crystal & space group & method & result & experiment \\
\hline
scandium nickel carbide (ScNiC$_{2}$) & P4/nmm, tetragonal & r2SCAN & electron-phonon coupling parameter λ$_{ep}$ 0.49; percentage of the electron-phonon coupling constant λ from the three lowest branches 29 %; SC transition temperature (Tc) 1.9 K; anisotropic T$_{c}$ 3.8 K; superconducting transition temperature from the McMillan formula 2.3 K; critical temperature T$_{c}$ estimated with the Allen–Dynes equation 2.3 K & - \\
AuInN2Ti4 & P-6m2, #187 & PBEsol + spin-orbit coupling & electron-phonon coupling parameter λ$_{ep}$ 0.34; percentage of the electron-phonon coupling constant λ from the three lowest branches 16 %; SC transition temperature (Tc) 0.10 K; anisotropic T$_{c}$ 0.15 K; superconducting transition temperature from the McMillan formula 0.13 K; critical temperature T$_{c}$ estimated with the Allen–Dynes equation 0.13 K & - \\
Fe$_{2}$Co$_{3}$ intermetallic & I4/mmm, tetragonal & PBEsol & electron-phonon mass enhancement parameter λ of minority-spin carriers 0.53; electron–phonon transport coupling constant λ$_{tr}$ for minority-spin carriers 0.58 & - \\
Pt3Sn4 & R-3m & PBEsol + spin-orbit coupling & electron-phonon coupling parameter λ$_{ep}$ 0.47; percentage of the electron-phonon coupling constant λ from the three lowest branches 43 %; SC transition temperature (Tc) 0.42 K; anisotropic T$_{c}$ 0.51 K; superconducting transition temperature from the McMillan formula 0.50 K; critical temperature T$_{c}$ estimated with the Allen–Dynes equation 0.50 K & - \\
lanthanum palladium phosphide (LaPdP) & P6$_{3}$/mmc, hexagonal & r2SCAN & electron-phonon coupling parameter λ$_{ep}$ 0.16; percentage of the electron-phonon coupling constant λ from the three lowest branches 15 %; SC transition temperature (Tc) 0.00 K; anisotropic T$_{c}$ 0.00 K; electronic specific heat coefficient γ including electron-phonon enhancement 1.2 mJ/(K² mol of formula units); N(E$_{F}$) for both spins 0.15 per eV per atom & - \\
Ca$_{4}$PtZn$_{3}$ intermetallic & Pmm2, orthorhombic & PBEsol + spin-orbit coupling & electron-phonon coupling parameter λ$_{ep}$ 0.38; percentage of the electron-phonon coupling constant λ from the three lowest branches 27 %; SC transition temperature (Tc) 0.11 K; anisotropic T$_{c}$ 0.15 K; superconducting transition temperature from the McMillan formula 0.14 K; critical temperature T$_{c}$ estimated with the Allen–Dynes equation 0.14 K & - \\
titanium boride (Ti$_{3}$B$_{4}$) & Immm, orthorhombic & r2SCAN & electron-phonon coupling parameter λ$_{ep}$ 0.22; percentage of the electron-phonon coupling constant λ from the three lowest branches 27 %; SC transition temperature (Tc) 0.00 K; anisotropic T$_{c}$ 0.00 K; electronic specific heat coefficient γ including electron-phonon enhancement 6.0 mJ/(K² mol of formula units); N(E$_{F}$) for both spins 0.30 per eV per atom & - \\
palladium thallium arsenide (Pd$_{5}$TlAs) & P4/mmm, tetragonal & r2SCAN & electron-phonon coupling parameter λ$_{ep}$ 0.12; percentage of the electron-phonon coupling constant λ from the three lowest branches 27 %; SC transition temperature (Tc) 0.00 K; anisotropic T$_{c}$ 0.00 K; electronic specific heat coefficient γ including electron-phonon enhancement 2.7 mJ/(K² mol of formula units); N(E$_{F}$) for both spins 0.15 per eV per atom & - \\
CaAu$_{4}$Cd$_{2}$ intermetallic & I4/mmm, tetragonal & PBEsol + spin-orbit coupling & electron-phonon coupling parameter λ$_{ep}$ 0.29; percentage of the electron-phonon coupling constant λ from the three lowest branches 27 %; SC transition temperature (Tc) 0.00 K; anisotropic T$_{c}$ 0.00 K; electronic specific heat coefficient γ including electron-phonon enhancement 6.6 mJ/(K² mol of formula units); N(E$_{F}$) for both spins 0.31 per eV per atom & - \\
hafnium antimonide (HfSb) & P2$_{1}$3, cubic & PBEsol + spin-orbit coupling & electron-phonon coupling parameter λ$_{ep}$ 0.26; percentage of the electron-phonon coupling constant λ from the three lowest branches 21 %; SC transition temperature (Tc) 0.00 K; anisotropic T$_{c}$ 0.00 K; electronic specific heat coefficient γ including electron-phonon enhancement 2.4 mJ/(K² mol of formula units); N(E$_{F}$) for both spins 0.41 per eV per atom & - \\
vanadium gold gallium carbide (V$_{4}$AuGaC$_{2}$) & P$\bar{6}$m2, hexagonal & r2SCAN & electron-phonon coupling parameter λ$_{ep}$ 0.26; percentage of the electron-phonon coupling constant λ from the three lowest branches 14 %; SC transition temperature (Tc) 0.00 K; anisotropic T$_{c}$ 0.00 K; electronic specific heat coefficient γ including electron-phonon enhancement 11 mJ/(K² mol of formula units); N(E$_{F}$) for both spins 0.45 per eV per atom & - \\
MnFeGa intermetallic & Pnma, orthorhombic & PBEsol & electron-phonon mass enhancement parameter λ of minority-spin carriers 0.26; electron–phonon transport coupling constant λ$_{tr}$ for minority-spin carriers 0.26 & - \\
YSn$_{2}$ intermetallic & Cmcm, orthorhombic & r2SCAN & electron-phonon coupling parameter λ$_{ep}$ 0.43; percentage of the electron-phonon coupling constant λ from the three lowest branches 24 %; SC transition temperature (Tc) 0.34 K; anisotropic T$_{c}$ 0.37 K; superconducting transition temperature from the McMillan formula 0.39 K; critical temperature T$_{c}$ estimated with the Allen–Dynes equation 0.40 K & - \\
CaNi$_{2}$Zn$_{3}$ intermetallic & P6/mmm, hexagonal & r2SCAN & electron-phonon coupling parameter λ$_{ep}$ 0.32; percentage of the electron-phonon coupling constant λ from the three lowest branches 11 %; SC transition temperature (Tc) 0.00 K; anisotropic T$_{c}$ 0.00 K; electronic specific heat coefficient γ including electron-phonon enhancement 11 mJ/(K² mol of formula units); N(E$_{F}$) for both spins 0.56 per eV per atom & - \\
Cu$_{3}$Ag intermetallic & P4/nmm, tetragonal & r2SCAN & electron-phonon coupling parameter λ$_{ep}$ 0.16; percentage of the electron-phonon coupling constant λ from the three lowest branches 27 %; SC transition temperature (Tc) 0.00 K; anisotropic T$_{c}$ 0.00 K; electronic specific heat coefficient γ including electron-phonon enhancement 3.0 mJ/(K² mol of formula units); N(E$_{F}$) for both spins 0.28 per eV per atom & - \\
C$_{2}$Hf$_{3}$N & P$\bar{3}$m1, trigonal & r2SCAN & electron-phonon coupling parameter λ$_{ep}$ 0.29; percentage of the electron-phonon coupling constant λ from the three lowest branches 13 %; SC transition temperature (Tc) 0.00 K; anisotropic T$_{c}$ 0.00 K; electronic specific heat coefficient γ including electron-phonon enhancement 2.6 mJ/(K² mol of formula units); N(E$_{F}$) for both spins 0.15 per eV per atom & - \\
MnNiSi & Pnma & PBEsol & electron-phonon mass enhancement parameter λ of minority-spin carriers 0.52; electron–phonon transport coupling constant λ$_{tr}$ for minority-spin carriers 0.54 & - \\
TaV$_{2}$ Laves phase & Fd$\bar{3}$m, cubic & r2SCAN & electron-phonon coupling parameter λ$_{ep}$ 1.09; percentage of the electron-phonon coupling constant λ from the three lowest branches 30 %; SC transition temperature (Tc) 14 K; anisotropic T$_{c}$ 17 K; superconducting transition temperature from the McMillan formula 14 K; critical temperature T$_{c}$ estimated with the Allen–Dynes equation 15 K & superconducting temperature = 3.6 K (C-15) \\
praseodymium silver antimonide (PrAgSb$_{2}$) & P4/nmm, tetragonal & r2SCAN & electron-phonon coupling parameter λ$_{ep}$ 0.33; percentage of the electron-phonon coupling constant λ from the three lowest branches 9 %; critical temperature for superconductivity with the 4f electrons treated as nonmagnetic 0.00 K; SC transition temperature including gap anisotropy in the absence of 4f moments 0.44 K; electronic specific heat coefficient γ including electron-phonon enhancement 3.1 mJ/(K² mol of formula units); N(E$_{F}$) for both spins 0.25 per eV per atom & - \\
zirconium molybdenum germanide (ZrMoGe) & Pnma, orthorhombic & r2SCAN & electron-phonon coupling parameter λ$_{ep}$ 0.33; percentage of the electron-phonon coupling constant λ from the three lowest branches 11 %; SC transition temperature (Tc) 0.00 K; anisotropic T$_{c}$ 0.00 K; electronic specific heat coefficient γ including electron-phonon enhancement 3.7 mJ/(K² mol of formula units); N(E$_{F}$) for both spins 0.39 per eV per atom & - \\
tantalum aluminum carbide (Ta$_{3}$Al$_{2}$C) & P4$_{1}$32, cubic & r2SCAN & electron-phonon coupling parameter λ$_{ep}$ 0.30; percentage of the electron-phonon coupling constant λ from the three lowest branches 6 %; SC transition temperature (Tc) 0.00 K; anisotropic T$_{c}$ 0.00 K; electronic specific heat coefficient γ including electron-phonon enhancement 5.2 mJ/(K² mol of formula units); N(E$_{F}$) for both spins 0.28 per eV per atom & - \\
scandium bismuth selenide (Sc$_{4}$Bi$_{3}$Se) & Cmmm, orthorhombic & PBEsol + spin-orbit coupling & electron-phonon coupling parameter λ$_{ep}$ 0.30; percentage of the electron-phonon coupling constant λ from the three lowest branches 13 %; SC transition temperature (Tc) 0.00 K; anisotropic T$_{c}$ 0.00 K; electronic specific heat coefficient γ including electron-phonon enhancement 10 mJ/(K² mol of formula units); N(E$_{F}$) for both spins 0.41 per eV per atom & - \\
barium gallium aluminum germanide (Ba$_{3}$GaAlGe$_{2}$) & Imm2, orthorhombic & r2SCAN & electron-phonon coupling parameter λ$_{ep}$ 0.35; percentage of the electron-phonon coupling constant λ from the three lowest branches 16 %; SC transition temperature (Tc) 0.00 K; anisotropic T$_{c}$ 0.10 K; electronic specific heat coefficient γ including electron-phonon enhancement 8.0 mJ/(K² mol of formula units); N(E$_{F}$) for both spins 0.36 per eV per atom & - \\
Mn$_{9}$Co$_{7}$ intermetallic & Pm$\bar{3}$m, cubic & PBEsol & electron-phonon mass enhancement parameter λ of minority-spin carriers 0.094; electron–phonon transport coupling constant λ$_{tr}$ for minority-spin carriers 0.10 & - \\